Relaxed structures from a DFT study of interstitial O near the interface of amorphous ZrO2 on amorphous Al2O3

They can include metastable forms and reference structures, such as a clean host or a free molecule. Learned potentials proposed many of the starting structures, and made any amorphous part.

A periodic cell (Al104O317Zr80, charge -1, net moment 1 μB), relaxed in HSE06:
501
Lattice="11 11 0 -11 11 0 0 0 23.5601" pbc="T T T"
Al 3.282 18.132 0.087
O 0.746 4.508 0.183
Zr 0.028 6.529 0.211
O 0.716 15.508 0.161
Zr 0.022 17.554 0.183
Zr 1.119 9.475 0.349
Zr -6.346 13.221 0.426
Zr 4.633 13.217 0.423
Zr 1.081 20.461 0.371
O 3.841 5.363 0.51
O -3.979 7.203 0.501
O 7.126 7.263 0.478
O 2.297 11.154 0.509
O -1.39 14.078 0.527
O -1.372 3.061 0.573
O -8.704 11.139 0.563
O 3.746 16.412 0.551
Zr -2.867 12.762 0.77
Zr 8.121 12.784 0.815
O -1.081 8.155 1.04
Zr -3.028 8.875 1.044
Zr 8.031 8.919 1.033
Zr -6.543 9.973 1.044
O -0.915 19.28 1.048
Zr 4.476 9.981 1.052
O 1.643 18.563 1.276
O -6.637 7.758 1.429
O -2.451 10.902 1.355
O 8.577 10.935 1.391
O 1.392 7.609 1.469
O 4.345 7.683 1.46
O -3.568 4.96 1.591
O -3.59 15.999 1.619
O 0.903 1.958 1.682
O 6.295 9.781 1.738
O 0.885 12.964 1.655
O -4.732 9.794 1.761
Zr -5.628 5.779 1.877
Zr 5.336 5.698 1.988
O -6.67 12.03 1.984
O 4.318 12.008 1.972
O -6 14.624 2.033
O 4.994 14.622 2.003
O -0.763 5.751 2.114
O -0.776 16.844 2.111
Zr 0.032 14.826 2.175
Zr 0.03 3.8 2.256
O 0.607 9.932 2.271
O 0.717 20.849 2.358
O -4.066 12.598 2.477
O 3.188 9.78 2.607
O 6.926 12.572 2.562
O -7.712 9.833 2.69
Zr -8.921 11.567 2.732
Zr 2.056 11.58 2.734
Zr -0.346 8.129 2.97
O 8.488 8.933 3.089
O -2.502 8.965 3.095
O 1.612 15.333 3.129
Zr -0.365 19.1 3.061
Zr 2.985 18.89 3.247
O -4.312 6.698 3.347
Zr 2.985 7.837 3.253
O 1.536 4.21 3.4
Zr -2.684 5.343 3.386
O 3.89 6.025 3.435
O 6.634 6.681 3.409
Zr -3.58 10.799 3.404
Zr -2.693 16.341 3.417
O 3.951 17.102 3.365
Zr 7.466 10.772 3.46
O -1.489 3.612 3.633
Zr -5.77 13.322 3.589
Zr 5.203 13.35 3.588
O -1.486 14.607 3.566
O 1.232 18.134 3.917
O 1.242 7.046 4.018
O -1.905 11.701 4.148
O 9.1 11.777 4.137
O -7.703 12.584 4.079
O 3.318 12.551 4.094
O -4.016 14.907 4.202
O 6.971 14.932 4.201
O -1.529 6.963 4.339
O -4.886 9.569 4.442
O 6.07 9.583 4.433
O 0.997 11.736 4.439
O -1.605 17.971 4.375
O -9.975 11.716 4.468
Zr 2.749 15.939 4.642
O -6.52 14.817 4.744
O 4.471 14.868 4.722
Zr 2.768 4.846 4.825
Zr -3.47 7.962 4.841
Zr 7.471 7.962 4.864
O -0.032 9.022 4.851
O -4.419 12.375 4.986
Zr -2.6 13.48 4.984
O -0.131 19.989 4.963
O -7.501 8.365 5.118
O 3.519 8.423 5.057
Zr 8.361 13.514 5.066
O 6.527 12.457 5.158
Zr -0.603 10.829 5.504
Zr 10.394 10.885 5.499
O 8.433 9.766 5.569
O -3.403 6.011 5.674
O -2.472 9.614 5.69
O 1.868 14.373 5.669
O -3.427 16.98 5.693
Zr 0.212 7.157 5.837
Zr -8.574 12.339 5.898
Zr 2.356 12.38 5.942
Zr -5.094 15.725 6.016
Zr 5.923 15.751 5.977
Zr -0.044 18.149 6.031
O 1.997 3.323 6.108
Zr -6.154 9.411 6.121
Zr 4.807 9.478 6.138
O 1.655 16.913 6.129
O -6.751 11.387 6.22
O -1.033 1.907 6.28
O 1.778 5.88 6.315
O 4.165 11.44 6.331
O -0.945 12.891 6.261
O -0.723 16.162 6.26
O 4.189 16.87 6.436
O -0.662 5.465 6.587
O 4.245 5.822 6.561
O -4.491 8.278 6.595
O 6.549 8.367 6.636
O -3.24 3.604 6.681
O 1.293 10.857 6.737
O -3.13 14.45 6.657
O -9.659 10.94 6.842
O -5.923 14.179 7.14
O 4.968 14.289 7.212
Zr 0.782 15.123 7.213
O 1.101 8.105 7.393
O 1.144 19.091 7.407
Zr 7.854 9.807 7.542
O 9.947 10.422 7.491
Zr -5.22 12.334 7.518
Zr 5.815 12.45 7.517
Zr -2.43 16.243 7.497
Zr 0.795 4.257 7.584
Zr -2.494 5.393 7.619
Zr -3.128 9.533 7.632
O -1.064 10.442 7.568
Zr 2.912 17.889 7.628
O -1.532 18.274 7.617
O -3.215 11.769 7.652
O 7.845 11.884 7.737
Zr 2.959 6.902 7.895
O -2.088 7.604 7.936
O -7.213 8.705 7.927
O 3.811 8.776 7.912
O 5.86 10.392 7.919
O 1.621 13.305 7.917
O -4.552 5.376 7.972
O -5.146 10.261 7.953
O -4.47 16.202 7.956
Zr -1.476 12.602 8.23
Zr -1.25 1.68 8.341
O 0.919 2.296 8.321
Zr 0.718 9.868 8.385
O -0.934 14.736 8.413
Zr 0.707 20.854 8.449
O -1.088 3.885 8.471
O 1.587 16.458 8.518
O 1.47 5.687 8.818
O -7.048 11.912 8.759
O 4.1 12.066 8.984
Zr -5.91 15.225 9.007
Zr 5.16 15.278 9.024
O 3.212 3.507 9.194
O -4.856 13.378 9.274
O 6.249 13.499 9.257
O 4.298 6.122 9.413
O 8.363 9.227 9.422
O 4.115 17.08 9.443
Zr -6.712 9.995 9.5
Zr 4.365 10.065 9.538
O -0.052 11.737 9.522
O -2.376 16.592 9.529
O -0.288 0.395 9.648
O -2.392 5.69 9.662
O -2.603 9.543 9.67
O 2.208 10.504 9.725
Zr -8.626 12.839 9.718
O 3.277 14.658 9.741
O -8.831 10.404 9.8
Zr 2.273 12.833 9.785
Zr -1.538 18.449 9.874
Zr -1.663 7.621 10.01
O 0.085 8.692 9.994
O 0.087 19.633 10.029
O 2.492 7.652 10.07
O -2.08 13.225 10.093
O -1.89 2.28 10.208
O -5.227 8.512 10.196
O 5.781 8.573 10.202
O 2.321 18.406 10.316
Zr 2.194 16.343 10.455
O 0.887 14.748 10.634
Zr -1.388 15.105 10.59
O 0.849 4.063 10.714
Zr -1.398 4.186 10.731
O -5.303 10.976 10.711
O 5.879 11.012 10.677
Zr 1.525 6.024 10.919
Zr -6.547 7.301 11.114
Zr 4.47 7.294 11.076
Zr 5.563 12.931 11.085
O -5.47 15.057 11.073
O 5.59 15.092 11.082
O -0.39 17.058 11.094
Zr 7.328 9.662 11.155
Zr -5.295 12.914 11.172
O -0.548 6.217 11.332
Zr -3.815 9.711 11.266
Zr 1.617 9.294 11.44
Zr -0.896 11.936 11.438
O -7.245 12.756 11.428
Zr -0.796 0.962 11.535
O -7.348 9.135 11.462
O 3.708 9.244 11.487
O 3.662 12.646 11.488
Zr 1.546 19.985 11.539
O 1.331 1.601 11.637
O -2.549 18.869 11.562
O -2.678 7.963 11.686
O 1.255 12.465 11.745
O 8.232 11.386 11.929
O -2.911 11.489 11.953
O -2.788 15.485 12.112
O -2.799 4.502 12.218
O 3.133 6.166 12.238
O 6.152 6.569 12.205
O -0.098 10.203 12.246
O -0.833 13.811 12.217
O 3.233 16.918 12.216
Al 0.975 3.365 12.337
Al -4.521 4.868 12.321
O -4.893 6.595 12.27
Al -4.507 15.836 12.274
O -0.026 21.166 12.292
O -0.712 2.907 12.377
O 1.129 7.598 12.419
Al 0.874 14.221 12.359
Al -8.257 12.297 12.855
Al 2.694 12.273 12.939
O 6.412 13.099 12.924
Al -0.231 17.307 12.851
O -4.566 13.215 13.032
O 1.12 18.487 13.005
O 6.982 9.122 13.119
Al -3.455 18.373 13.072
O 0.887 5.087 13.208
Al -0.302 6.551 13.223
Al -3.555 7.416 13.197
O -4.137 9.171 13.243
O 0.655 15.813 13.235
O 2.06 10.503 13.385
O -8.889 10.553 13.374
O 2.23 2.958 13.539
Al 8.062 12.34 13.522
Al -2.933 12.407 13.563
O 2.184 13.934 13.554
O -1.908 17.348 13.671
O -2.046 6.408 13.801
Al 2.242 6.826 13.8
O -6.773 11.686 13.808
O -1.212 11.83 13.802
O 9.814 11.795 13.825
Al 2.705 17.614 13.806
O 4.176 11.667 13.854
Al 0.25 10.735 14.018
O -4.456 4.622 14.078
Al -10.681 10.713 14.053
Al -2.583 15.606 14.105
O -4.372 15.671 14.052
Al -2.67 4.57 14.178
O -7.485 8.219 14.155
O 3.386 8.182 14.229
O -2.401 2.83 14.448
Al 3.521 10.026 14.435
Al -7.45 10.057 14.422
Al -5.412 12.546 14.444
Al 5.578 12.531 14.396
O -2.359 13.885 14.46
O 4.538 5.803 14.663
O 0.616 7.19 14.688
O 6.976 11.448 14.702
O 4.325 16.886 14.691
Al 6.825 9.66 14.802
O -4.004 11.507 14.754
Al 1.644 4.085 14.87
O 6.735 7.374 14.882
Al -4.191 9.744 14.915
Al 1.49 15.104 14.855
Al -0.782 2.18 15.03
O -4.311 7.348 14.972
O 0.836 1.225 15.079
O 0.822 12.213 15.062
Al -0.806 13.149 15.098
Al -6.156 7.557 15.218
Al 4.835 7.573 15.159
O 2.516 5.67 15.262
O -0.277 9.677 15.324
Al 5.321 15.614 15.322
O 1.908 16.849 15.262
O -0.127 3.905 15.39
O 5.132 9.468 15.363
Al -5.477 15.548 15.395
O -0.203 20.67 15.382
O -5.873 9.526 15.482
O -0.194 14.85 15.509
O -5.762 13.803 15.634
O 5.173 13.803 15.576
O 8.21 9.191 15.803
O -2.815 9.191 15.866
O -2.593 5.121 15.997
O -7.975 10.8 15.957
O 3.022 10.796 15.969
O -2.591 16.239 15.965
Al -2.869 7.357 16.134
Al -2.82 18.32 16.059
O 2.406 3.14 16.193
Al 0.191 8.16 16.162
Al 2.127 12.33 16.237
O 2.342 14.182 16.18
Al -8.854 12.32 16.251
O 9.602 12.26 16.449
O -1.043 18.108 16.371
Al 9.297 10.451 16.507
O -1.406 12.206 16.461
Al -0.761 5.213 16.608
O -1.165 7.063 16.551
Al -1.598 10.357 16.57
Al -0.777 16.217 16.61
Al 0.025 19.488 16.679
O 4.296 7.282 16.833
O -6.772 7.362 16.879
Al 2.435 6.27 17.004
Al 2.234 17.27 17
O -5.112 15.877 17.112
O 5.771 15.878 17.069
Al -6.699 10.295 17.188
Al 4.263 10.329 17.221
O 1.657 7.897 17.253
Al 5.457 13.405 17.343
O 1.579 18.936 17.35
O 0.811 5.498 17.425
Al -5.477 13.363 17.394
Al -3.454 4.669 17.49
O -5.71 11.698 17.472
O 5.256 11.728 17.506
O 7.2 13.857 17.525
Al -3.325 15.648 17.53
O -3.742 13.831 17.563
O 0.678 16.527 17.557
O -3.742 7.12 17.689
Al -2.485 12.616 17.748
Al 8.476 12.674 17.708
O -3.655 18.16 17.651
O -0.54 9.777 17.802
O -2.983 10.953 17.826
O 7.981 10.999 17.756
O -0.674 20.746 17.796
O 2.412 12.531 17.945
Al 2.561 3.362 17.977
Al -5.466 7.606 18.026
Al 5.601 7.599 17.971
O -8.535 12.525 17.956
Al 2.472 14.375 17.974
O 3.228 5.146 18.136
O 5.498 9.327 18.135
O -1.46 15.383 18.102
O 3.13 16.158 18.071
O -1.307 4.397 18.151
O -5.514 9.326 18.211
O -8.071 10.078 18.41
O 2.917 10.059 18.421
O -6.582 14.125 18.613
O 4.346 14.151 18.591
Al 4.825 15.959 18.643
Al 4.931 4.944 18.676
Al 2.011 8.645 18.828
Al 6.836 10.259 18.835
Al -4.145 10.22 18.875
Al 2.086 19.666 18.888
O 1.195 3.553 19.125
Al 0.191 5.038 19.146
O 1.099 14.546 19.143
O -3.376 5.094 19.216
Al 0.103 16.067 19.232
O -1.91 2.055 19.281
O 5.323 6.577 19.345
O -1.86 13.04 19.316
O -3.406 16.115 19.27
O -5.779 6.553 19.372
Al -3.019 6.943 19.446
Al -0.339 10.364 19.407
Al -3 17.972 19.426
Al -0.348 21.408 19.412
Al -8.376 11.515 19.475
Al 2.61 11.499 19.467
O 7.637 8.872 19.633
O -1.27 17.842 19.643
O -1.315 6.828 19.748
O -3.385 8.821 19.675
Al -2.158 3.838 19.759
O 0.813 11.624 19.803
O -10.201 11.671 19.758
Al -2.217 14.81 19.779
O 0.624 20.001 19.838
O 0.633 8.966 19.888
O 2.991 7.917 20.141
O 1.088 6.218 20.188
O 6.658 11.425 20.247
O 1.096 17.236 20.19
O 2.992 18.931 20.183
O -4.349 11.402 20.263
Al 0.932 2.361 20.415
Al 0.938 13.308 20.398
O 5.313 15.409 20.444
O -8.307 13.01 20.497
O 2.696 13.009 20.47
O -5.701 15.429 20.465
Al -0.032 7.535 20.64
O -1.598 10.753 20.568
O 9.404 10.802 20.562
Al -7.075 14.213 20.614
Al 3.933 14.205 20.594
Al -0.018 18.554 20.608
Al -2.768 12.238 20.681
Al 8.221 12.287 20.685
O -0.701 4.119 20.758
O -7.305 10.639 20.774
O 3.697 10.646 20.762
O -0.792 15.226 20.755
Al 2.659 6.314 21.009
O -3.232 13.99 20.998
O 7.803 14.045 21.013
Al 2.664 17.316 21.022
Al 5.763 6.077 21.134
O -3.797 6.94 21.149
O -3.728 18.002 21.133
Al -5.332 6.058 21.181
Al 7.229 8.736 21.346
Al 3.923 8.898 21.331
O 2.939 4.538 21.366
Al -3.806 8.677 21.376
Al -7.084 8.882 21.39
Al -5.764 11.271 21.439
Al 5.239 11.279 21.43
O 2.959 15.534 21.35
O 5.627 9.368 21.625
O -5.976 13.223 21.615
O 5.028 13.21 21.599
O -5.385 9.356 21.68
Al 6.355 14.443 21.829
Al -4.645 14.452 21.834
O -6.716 6.948 21.938
O 4.355 6.943 21.878
O 0.423 13.417 22.115
O 0.453 2.396 22.153
Al -1.532 10.593 22.317
Al 9.484 10.655 22.315
O 0.045 19.045 22.313
O 0.079 8.03 22.355
O -2.574 11.999 22.459
O 8.437 12.047 22.472
O -4.561 16.074 22.532
Al -0.66 3.822 22.602
O -4.642 5.046 22.583
O -2.67 9.265 22.585
O 8.354 9.323 22.57
Al -0.677 14.853 22.576
O 2.013 6.388 22.744
O 1.931 17.345 22.681
O -1.599 5.461 22.958
O -1.596 16.492 22.971
Al 2.5 4.545 23.138
O -7.913 8.921 23.054
O 3.16 8.881 23.063
O 0.013 10.907 23.055
Al 2.484 15.551 23.125
O 0.022 21.931 23.07
O -5.918 11.335 23.222
O 5.077 11.322 23.212
O 2.77 13.783 23.433
Al 1.286 1.548 23.513
Al -3.277 5.677 23.517
Al 3.518 7.081 23.521
Al 1.27 12.556 23.484
O -4.43 13.714 23.492
O 6.56 13.679 23.492
O -8.214 13.777 23.46
Al -3.265 16.699 23.546

A periodic cell (Al104O317Zr80, charge -2), relaxed in HSE06:
501
Lattice="11 11 0 -11 11 0 0 0 23.5601" pbc="T T T"
Al 3.285 7.12 0.061
Al 3.247 18.14 0.134
O 0.714 4.504 0.183
Zr 0.016 6.543 0.177
O 0.69 15.507 0.153
Zr 0.003 17.556 0.178
Zr 1.09 9.45 0.385
Zr -6.355 13.223 0.45
Zr 4.624 13.215 0.407
Zr 1.1 20.476 0.419
O 3.734 5.405 0.548
O -3.899 7.273 0.451
O 7.127 7.269 0.466
O -1.404 14.076 0.527
O -1.386 3.076 0.551
O 2.278 11.139 0.558
O -8.704 11.151 0.606
O 3.706 16.419 0.582
Zr -2.879 12.76 0.808
Zr 8.13 12.781 0.807
Zr 4.474 9.951 1.026
O -0.917 8.264 1.062
Zr -2.97 8.918 1.077
Zr 8.037 8.912 1.056
Zr -6.526 9.974 1.093
O -0.906 19.293 1.061
O 1.641 7.535 1.282
O 1.64 18.566 1.273
O 4.364 7.74 1.414
O -2.419 10.916 1.389
O 8.581 10.935 1.392
O -6.638 7.764 1.461
O -3.594 5.007 1.587
O -3.609 16.009 1.616
O 0.881 1.97 1.707
O 6.301 9.801 1.734
O 0.852 12.948 1.667
O -4.699 9.799 1.783
Zr -5.672 5.76 1.893
Zr 5.306 5.757 1.929
O 4.337 12.037 1.967
O -6.689 12.055 2.016
O -6.023 14.646 2.011
O 4.987 14.641 1.974
O -0.777 5.852 2.124
O -0.788 16.858 2.103
Zr 0.019 3.831 2.22
Zr -0.012 14.815 2.161
O 0.743 9.794 2.38
O 0.738 20.84 2.393
O -4.089 12.588 2.505
O 6.943 12.605 2.544
O 3.293 9.83 2.643
O -7.695 9.856 2.743
Zr 2.074 11.574 2.735
Zr -8.917 11.604 2.799
Zr -0.394 8.049 3.074
O -2.504 8.932 3.112
O 8.484 8.957 3.105
O 1.586 15.339 3.077
Zr -0.344 19.074 3.064
O 1.563 4.332 3.22
Zr 2.937 7.899 3.226
O -4.357 6.715 3.346
Zr 3.01 18.925 3.312
Zr -2.741 5.34 3.401
O 3.89 6.116 3.389
O 6.623 6.718 3.369
Zr 7.41 10.788 3.422
Zr -2.732 16.357 3.422
O 3.945 17.121 3.392
Zr -3.6 10.802 3.477
O -1.53 3.613 3.588
Zr -5.812 13.372 3.606
Zr 5.177 13.359 3.564
O -1.526 14.627 3.561
O 1.273 18.105 3.894
O 1.213 7.081 3.998
O -1.905 11.761 4.097
O 3.3 12.552 4.086
O 9.051 11.724 4.182
O -7.7 12.591 4.151
O -4.073 14.908 4.199
O 6.918 14.917 4.182
O -1.622 6.936 4.388
O -4.975 9.551 4.448
O 0.972 11.761 4.41
O -1.592 17.985 4.368
O 6.086 9.597 4.46
O -10.021 11.761 4.485
Zr 2.662 15.98 4.605
Zr 2.692 4.982 4.737
O -6.586 14.903 4.713
O 4.38 14.866 4.668
Zr -3.546 7.962 4.845
Zr 7.473 7.971 4.852
O -0.15 8.967 4.96
O -4.45 12.367 4.995
Zr -2.643 13.498 4.98
Zr 8.332 13.491 5.01
O -0.087 19.984 4.955
O 3.478 8.443 5.051
O 6.477 12.446 5.084
O -7.534 8.367 5.214
Zr -0.618 10.861 5.455
Zr 10.388 10.855 5.535
O -3.5 5.973 5.641
O -2.587 9.757 5.567
O 1.809 14.407 5.633
O -3.422 16.97 5.611
O 8.496 9.654 5.655
O 1.839 3.415 5.777
Zr 2.329 12.411 5.923
Zr 5.801 15.723 5.945
Zr -0.016 7.141 6.047
Zr -8.666 12.422 6.008
Zr -5.149 15.785 5.981
Zr 4.767 9.434 6.147
O 1.617 16.96 6.132
Zr -0.081 18.196 6.075
Zr -6.194 9.487 6.177
O -0.973 12.915 6.228
O -1.032 1.912 6.277
O 1.655 5.915 6.293
O -6.863 11.44 6.348
O 4.135 11.411 6.291
O -0.734 16.206 6.258
O -0.735 5.224 6.409
O 4.13 16.872 6.394
O 4.182 5.893 6.504
O -4.469 8.322 6.628
O 6.517 8.318 6.629
O -3.256 3.509 6.664
O 1.276 10.88 6.682
O -3.158 14.479 6.656
O -9.749 10.906 6.786
O -5.976 14.289 7.183
O 4.871 14.251 7.17
Zr 0.787 15.171 7.213
Zr 0.81 4.158 7.402
O 1.118 8.084 7.443
O 1.135 19.144 7.437
Zr -2.543 5.317 7.465
Zr -3.17 9.72 7.539
O -1.09 10.48 7.513
Zr 5.692 12.4 7.473
Zr -2.429 16.257 7.484
O -1.691 7.369 7.617
Zr 7.802 9.724 7.561
O 9.895 10.481 7.588
O -3.218 11.828 7.645
O 7.727 11.827 7.623
Zr -5.253 12.425 7.6
Zr 2.909 17.951 7.6
O -1.565 18.323 7.625
O -4.653 5.317 7.86
Zr 2.891 6.864 7.875
O 3.785 8.753 7.936
O -5.142 10.328 7.92
O 5.816 10.341 7.922
O 1.608 13.336 7.879
O -4.442 16.353 7.874
O 1.646 2.325 8.011
O -7.198 8.746 7.976
Zr -1.446 12.649 8.208
Zr -1.505 1.631 8.26
Zr 0.721 9.904 8.357
O -0.927 14.765 8.377
O -0.992 3.715 8.472
O 1.59 16.519 8.511
Zr 0.735 20.928 8.473
O 1.729 5.344 8.723
O 4.006 11.994 8.889
O -6.844 11.966 8.977
Zr -5.761 15.338 9.038
Zr 5.106 15.264 9.006
O -4.67 13.477 9.222
O 6.141 13.465 9.212
O 4.33 6.135 9.44
O 4.1 17.101 9.447
O -0.096 0.75 9.543
O -2.705 5.631 9.478
O -2.675 9.315 9.463
O 8.343 9.261 9.469
Zr 4.322 10.012 9.543
O -0.003 11.765 9.461
O -2.346 16.608 9.528
Zr -6.663 10.053 9.599
O 2.177 10.441 9.735
Zr 2.289 12.806 9.737
O 3.232 14.665 9.709
Zr -1.616 7.458 9.837
O -8.815 10.47 9.802
O -7.203 14.218 9.818
O -0.028 8.773 9.863
Zr -8.681 12.89 9.923
Zr -1.531 18.474 9.91
O 2.369 7.488 10.035
O 0.062 19.728 10.023
O -1.986 13.246 10.089
O 8.769 13.173 10.09
O -5.242 8.537 10.221
O 5.754 8.553 10.25
O -0.464 5.789 10.437
O 2.297 18.436 10.364
Zr 2.176 16.381 10.451
Zr -1.717 4.116 10.556
O 5.856 11.001 10.648
O 0.86 14.799 10.625
Zr -1.346 15.115 10.602
O 1.492 3.71 10.737
O -5.156 11.023 10.725
Zr 1.517 5.794 10.865
Zr -5.619 13.02 10.967
O -5.254 15.148 11.049
Zr 4.448 7.245 11.125
Zr -6.555 7.326 11.126
Zr 5.645 12.921 11.103
O 5.582 15.079 11.063
O -0.349 17.121 11.096
Zr 7.277 9.638 11.191
Zr -3.718 9.686 11.184
Zr 1.501 9.095 11.379
O 3.617 9.134 11.421
Zr -0.817 11.944 11.42
O 3.734 12.649 11.44
Zr -0.829 0.93 11.451
O -2.593 7.835 11.543
O -7.35 9.163 11.486
O -7.405 12.378 11.573
O -2.533 18.89 11.599
Zr 1.543 19.994 11.58
O 1.326 12.499 11.687
O 1.182 1.456 11.887
O -2.749 11.382 11.879
O -0.79 2.926 12.011
O 0.593 7.451 12.019
O 8.22 11.37 11.96
O -2.655 15.543 12.145
O -2.877 4.566 12.175
O 6.198 6.618 12.216
O -0.028 10.207 12.219
O -0.778 13.799 12.232
O 3.259 16.894 12.213
Al 0.912 3.307 12.344
Al -4.602 4.886 12.34
O 3.034 6.262 12.338
O -4.898 6.618 12.274
Al 0.922 14.225 12.339
Al -4.371 15.901 12.275
O -0.094 21.126 12.275
O -4.671 13.095 12.837
O 0.632 5.019 12.895
Al 2.75 12.253 12.887
O 6.465 13.136 12.948
Al -0.203 17.314 12.867
Al -8.384 12.205 13.033
O 1.149 18.488 13.033
Al -3.451 7.391 13.106
Al -3.42 18.399 13.135
O -3.979 9.14 13.169
O 6.993 9.153 13.176
O 0.703 15.815 13.215
Al -0.139 6.551 13.348
O -8.931 10.408 13.421
O 2.099 10.543 13.399
Al -2.967 12.383 13.434
Al 8.11 12.374 13.515
O 2.154 2.957 13.602
O 2.21 13.903 13.552
O -1.928 6.387 13.736
O -1.852 17.375 13.711
O 4.258 11.658 13.804
O -1.195 11.808 13.772
O 9.88 11.857 13.79
Al 2.744 17.579 13.814
Al 0.299 10.748 14.003
O -6.928 11.708 14.043
O -4.306 15.706 14.027
Al 0.296 21.671 14.028
O -4.44 4.612 14.086
Al -2.647 4.604 14.127
Al 2.77 6.61 14.102
O -7.424 8.16 14.128
Al -2.532 15.6 14.128
O 3.525 8.266 14.264
O -2.29 2.88 14.374
Al 3.554 10.068 14.441
Al 5.621 12.545 14.409
Al -5.45 12.57 14.363
O -2.395 13.849 14.384
O 0.955 7.287 14.537
Al -7.459 9.971 14.466
O 4.513 5.996 14.6
O -4.023 11.512 14.645
O 7.051 11.504 14.732
O 4.356 16.861 14.719
Al -4.133 9.752 14.833
Al 1.481 15.077 14.842
O -4.216 7.32 14.914
O 6.824 7.396 14.918
Al 6.88 9.721 14.854
Al -0.846 13.125 15.049
O 0.894 1.153 15.115
Al -0.744 2.138 15.074
Al 1.696 3.846 15.073
O 0.801 12.22 15.091
Al -6.065 7.541 15.188
Al 4.959 7.633 15.216
O -0.21 9.658 15.303
Al -5.535 15.707 15.276
O 1.917 16.822 15.258
O 2.303 5.444 15.436
O -5.807 9.495 15.4
Al 5.364 15.609 15.356
O -0.231 20.661 15.384
O -0.073 3.82 15.452
O 5.215 9.55 15.471
O -5.758 13.93 15.473
O -0.232 14.85 15.459
O 5.195 13.801 15.598
O -2.766 9.203 15.82
O 8.234 9.211 15.865
O -2.567 5.117 15.962
Al 0.334 8.121 16.011
O -8.078 10.514 16.039
O 3.071 10.846 15.963
O -2.575 16.227 15.979
Al -2.796 7.369 16.09
Al -2.786 18.338 16.11
Al 2.123 12.335 16.244
O 2.327 14.191 16.19
O 2.5 2.93 16.313
O -1.048 7.028 16.347
Al -8.801 12.115 16.33
O -1.457 12.202 16.424
O -1.018 18.104 16.413
Al -1.559 10.358 16.542
O 9.599 12.246 16.464
Al -0.781 5.15 16.611
Al 9.329 10.441 16.558
Al -0.793 16.186 16.62
Al 0.062 19.484 16.679
O 4.387 7.334 16.861
O -6.62 7.434 16.866
Al 2.185 17.213 16.994
Al 2.269 6.105 17.1
O -5.877 11.772 17.145
O -5.155 15.88 17.065
O 5.84 15.886 17.083
O 1.667 7.812 17.239
Al -6.654 10.222 17.171
Al 4.33 10.305 17.201
Al -5.534 13.42 17.22
O 1.612 18.895 17.347
Al 5.471 13.396 17.366
Al -3.372 4.63 17.502
O 5.274 11.729 17.538
O -3.786 13.813 17.489
O 7.216 13.829 17.549
Al -3.37 15.615 17.495
O 0.682 5.436 17.559
O 0.672 16.471 17.56
O -3.619 7.151 17.684
Al -2.54 12.596 17.715
O -3.636 18.161 17.69
O -0.526 9.864 17.81
O -3.006 10.932 17.818
O 8.029 10.978 17.826
Al 8.497 12.66 17.752
O -0.604 20.752 17.812
Al 5.625 7.612 18.031
Al -5.344 7.651 18.018
O -8.602 12.37 18.047
O 2.426 12.537 17.951
Al 2.495 14.376 17.981
Al 2.562 3.202 18.091
O -1.447 4.309 18.103
O -1.455 15.345 18.105
O 3.165 16.187 18.058
O 3.173 5.076 18.215
O 5.529 9.338 18.222
O -5.395 9.386 18.214
O 2.928 10.043 18.375
O -7.958 9.987 18.494
O -6.573 14.079 18.587
O 4.361 14.177 18.589
Al 4.872 15.999 18.636
Al 4.914 4.925 18.656
Al 2.033 8.624 18.789
Al 6.886 10.223 18.899
Al 2.13 19.598 18.899
Al -4.015 10.161 18.966
O 1.115 3.464 19.16
Al 0.112 4.994 19.243
O -3.407 5.082 19.241
O 1.136 14.538 19.168
Al 0.094 16.029 19.244
O -3.425 16.076 19.236
O -1.884 2.024 19.328
O -1.934 13.034 19.29
O 5.31 6.546 19.37
O -5.691 6.598 19.367
Al -0.31 10.379 19.419
Al 2.644 11.477 19.447
Al -2.987 6.894 19.472
Al -3.007 17.919 19.453
Al -0.315 21.347 19.459
Al -8.329 11.408 19.553
O -1.267 6.735 19.696
O 7.662 8.824 19.696
O -1.275 17.779 19.659
Al -2.218 3.801 19.778
O -3.303 8.762 19.757
O 0.636 8.94 19.845
O 0.853 11.613 19.831
Al -2.228 14.797 19.761
O 0.646 19.922 19.824
O -10.144 11.552 19.903
O 2.991 7.895 20.11
O 1.104 6.177 20.179
O 1.105 17.197 20.191
O 3.012 18.888 20.223
O -4.324 11.378 20.291
O 6.674 11.393 20.287
Al 0.981 2.26 20.445
Al 0.989 13.293 20.418
O 5.298 15.438 20.446
O -8.255 12.982 20.477
O 2.738 12.989 20.468
O -5.679 15.397 20.464
Al -0.005 7.504 20.602
O -1.574 10.784 20.575
O 9.417 10.755 20.578
Al -7.032 14.188 20.631
Al 3.944 14.213 20.589
Al -0.02 18.502 20.611
O 3.713 10.611 20.738
Al -2.765 12.255 20.702
Al 8.231 12.251 20.711
O -0.798 15.202 20.745
O -0.784 4.171 20.767
O -7.272 10.601 20.855
Al 2.676 6.285 20.988
O -3.202 14.01 21.046
O 7.765 14.006 21.015
Al 2.661 17.291 21.049
Al -5.319 6.062 21.193
Al 5.699 6.061 21.172
O -3.742 6.885 21.2
O -3.753 17.939 21.161
Al 3.909 8.85 21.337
O 2.965 4.5 21.367
Al 7.217 8.676 21.399
Al -7.049 8.835 21.436
Al 5.234 11.248 21.429
O 2.957 15.516 21.38
Al -3.759 8.616 21.462
Al -5.723 11.235 21.488
O -5.95 13.193 21.636
O 5.027 13.217 21.602
O -5.339 9.319 21.709
O 5.616 9.329 21.664
Al 6.344 14.439 21.85
O 4.286 6.934 21.905
Al -4.637 14.443 21.862
O -6.698 6.937 21.97
O 0.426 13.41 22.118
O 0.453 2.405 22.151
O 0.035 8.018 22.313
Al -1.511 10.619 22.322
Al 9.498 10.62 22.332
O 0.004 19.022 22.302
O -2.579 11.999 22.482
O 8.469 12.029 22.479
Al -0.673 3.833 22.593
O -4.666 5.04 22.609
O -2.611 9.276 22.61
O 8.35 9.307 22.594
Al -0.695 14.843 22.565
O -4.634 16.061 22.587
O 1.932 6.331 22.661
O 1.921 17.346 22.691
O -1.608 5.473 22.968
O 3.084 8.904 23.03
O -1.617 16.48 22.962
Al 2.475 4.538 23.129
O -7.897 8.921 23.09
O 0.02 10.928 23.084
Al 2.462 15.54 23.148
O 0.032 21.929 23.09
O 5.057 11.32 23.202
O -5.893 11.32 23.266
Al 1.274 1.55 23.544
Al -3.289 5.709 23.505
Al 1.24 12.532 23.503
O -4.431 13.703 23.517
O 6.564 13.666 23.494
O -8.226 13.77 23.464
O 2.749 13.771 23.456
Al -3.286 16.695 23.539
